* tetragonal LaCuZnGa2 (I-4m2, #119), neutral antisite Cu on the Ga sublattice (Cu_Ga), 25-atom simulation cell, with respect to the elemental phases: BEEF-vdW (remark: doubtful: it includes the strain energy of another functional's geometry) energy of formation 0.80 eV
* monoclinic GeSi7C7Sn (Cm, #8), neutral antisite Ge on the Si sublattice (Ge_Si) (site 5 of 7), 48-atom simulation cell, with respect to the elemental phases: GGA-PBEsol energy of formation 1.09 eV
* hexagonal Zr4SnPN2 (P-6m2, #187), neutral O interstitial (O_i), 32-atom simulation cell, with respect to the elemental phases: HSE (remark: doubtful: it includes the strain energy of another functional's geometry) energy of formation -2.30 eV
* tetragonal Ru2NiB2 (P4/mbm, #127), neutral H interstitial (H_i), 40-atom simulation cell, with respect to the elemental phases: HSE (remark: doubtful: it includes the strain energy of another functional's geometry) energy of formation 0.39 eV
* monoclinic Pb7S4Se3 (Cm, #8), neutral Pb monovacancy (V_Pb) (site 6 of 7), 42-atom simulation cell, with respect to the elemental phases: GGA-PBEsol energy of formation 2.14 eV
* Y2TiPd9 (P4/mmm), neutral Pd-on-Y antisite, 24-atom cell, from the pure elements: GGA-PBEsol energy of formation 3.57 eV
* InCrGaF6 (C2), neutral In interstitial, 27-atom cell, from the pure elements: GGA-PBEsol energy of formation 0.80 eV
* hexagonal Ba2Sr3Ga5Sn (P-6m2, #187), neutral Ga monovacancy (V_Ga) (3-fold site), 33-atom simulation cell, with respect to the elemental phases: HSE (remark: doubtful: it includes the strain energy of another functional's geometry) energy of formation 1.35 eV
* TiSnS3Se, neutral antisite Sn on the Ti sublattice (Sn_Ti) (next to 4 S and 2 Se) in a sheet, 36-atom simulation cell, with respect to the elemental phases: r²SCAN energy of formation 3.10 eV
* tetragonal MgLaZnIn2 (I-4m2, #119), neutral Mg monovacancy (V_Mg), 25-atom simulation cell, with respect to the elemental phases: HSE (remark: doubtful: it includes the strain energy of another functional's geometry) energy of formation 0.51 eV
* trigonal MgZr6Bi2 (P31m, #157), neutral Mg self-interstitial (Mg_i), 27-atom simulation cell, with respect to the elemental phases: HSE (remark: doubtful: it includes the strain energy of another functional's geometry) energy of formation 3.19 eV
* JBW-type SiO2, neutral Si monovacancy (V_Si) (site 2 of 2), Si-rich environment, 36 atoms per supercell: MACE-MPA-0 (machine-learned potential) energy of formation 15.61 eV
* triclinic PbBiVO5 (P-1, #2), neutral vanadium monovacancy (v_V), 32-atom simulation cell, with respect to the elemental phases: r²SCAN energy of formation 13.29 eV
* rhombohedral Mg2Cd2Se3Te (R3m, #160), neutral antisite Te on the Cd sublattice (Te_Cd) (next to 1 Se and 3 Te), 32-atom simulation cell, with respect to the elemental phases: MACE-MPA-0+D3(BJ) (machine-learned potential) energy of formation 1.98 eV
* Na3Ca3InP4 (P63mc), neutral Ca vacancy, 44-atom cell, from the pure elements: GGA-PBEsol energy of formation 4.01 eV
* monoclinic SnGe3Si (Cm, #8), neutral Ge monovacancy (V_Ge) (next to 3 Si and 1 Sn), 30-atom simulation cell, with respect to the elemental phases: r2SCAN+SOC (remark: doubtful: it includes the strain energy of another functional's geometry) energy of formation 1.82 eV
* rhombohedral Ba2LaRuO6 (R-3, #148), neutral Co interstitial (Co_i), 30-atom simulation cell, with respect to the elemental phases: GGA-PBEsol (remark: not the ground state) energy of formation 2.24 eV
* triclinic Hf7ZrN8 (P-1, #2), neutral Hf monovacancy (V_Hf) (site 4 of 4), 32-atom simulation cell, with respect to the elemental phases: PET-OMAD-S (machine-learned potential) energy of formation 2.29 eV
* monoclinic V2Pt2SSe7 (Pm, #6), neutral Se monovacancy (v_Se) (site 6 of 7), 24-atom simulation cell, with respect to the elemental phases: PET-OMat-S (machine-learned potential) (remark: doubtful: it includes the strain energy of another functional's geometry) energy of formation 0.66 eV
* monoclinic BaThP2O8 (C2/c, #15), neutral O monovacancy (V_O) (site 1 of 4), 48-atom simulation cell, with respect to the elemental phases: HSE (remark: doubtful: it includes the strain energy of another functional's geometry) energy of formation 4.76 eV
* tetragonal In12SnBi3 (P4/mmm, #123), neutral antisite In on the Bi sublattice (In_Bi) (site 2 of 2), 32-atom simulation cell, with respect to the elemental phases: GGA-PBEsol energy of formation -0.06 eV
* triclinic Pt2Au13 (P-1, #2), neutral Au monovacancy (V_Au) (site 4 of 7), Au-rich environment, 30 atoms per supercell: HSE (remark: doubtful: it includes the strain energy of another functional's geometry) energy of formation 0.75 eV
* orthorhombic Al2NP (Pmn21, #31), neutral antisite P on the Al sublattice (P_Al) (4-fold site), 32-atom simulation cell, with respect to the elemental phases: HSE (remark: doubtful: it includes the strain energy of another functional's geometry) energy of formation 2.23 eV
* MgScPt4Si2 (Amm2), neutral Mg-on-Si antisite (9-fold site), 24-atom cell, from the pure elements: r²SCAN energy of formation 0.77 eV